- tetragonal As2CsKMg2 (space group P4mm): r²SCAN+rVV10 ΔE_f -0.84 eV/atom
- orthorhombic FePt5Rh6 (space group Immm): DFT (r2SCAN) ΔE_f -0.08 eV/atom
- tetragonal NPdPtSr2 (space group P4/mmm): DFT (r2SCAN) ΔE_f -0.68 eV/atom
- Pd3Ag2Se2 (space group C2/m): DFT (r2SCAN) ΔE_f -0.16 eV/atom
- Sc3Ni2Pd (space group P4/mmm): DFT (r2SCAN) ΔE_f -0.61 eV/atom
- cubic Ba2NbO6W (space group Fm-3m): r²SCAN+U ΔE_f -2.96 eV/atom
- RhPdGe (space group Pnma): DFT (r2SCAN) ΔE_f -0.51 eV/atom
- monoclinic K2Ni2S4U (space group C2/m): DFT (r2SCAN) ΔE_f -1.26 eV/atom
- monoclinic K2LiPaTe4 (space group P2/m): r²SCAN+rVV10 ΔE_f -1.16 eV/atom
- trigonal Ca2LuSe3 (space group P-3m1): DFT (r2SCAN) ΔE_f -2.13 eV/atom
- trigonal CaI6Mn2 (space group P-31m): r²SCAN+U+rVV10 ΔE_f -1.17 eV/atom
- Rb5As2I2 (space group Cmce): r²SCAN+rVV10 ΔE_f -1.04 eV/atom
- triclinic AlO4P (space group P-1): DFT (r2SCAN) ΔE_f -2.84 eV/atom; vs experiment: AlO4P (berlinite, P3121): formation enthalpy -1733.4 kJ/mol, or -2.9942 eV/atom (298.15 K)
- orthorhombic Br4CdTl2 (space group Pbam): r²SCAN+rVV10 ΔE_f -0.99 eV/atom
- monoclinic Ge13IrPSi17 (space group Pm): DFT (r2SCAN) ΔE_f 0.00 eV/atom
- tetragonal Ag3GaSc4 (space group P4/mmm): DFT (r2SCAN) ΔE_f -0.37 eV/atom